First-principles data

* LaMnP2 (R-3m): DFT-r2SCAN calculated band gap 0.0 eV
* RbAlS2 (Ama2): r2SCAN0 calculated band gap 5.2 eV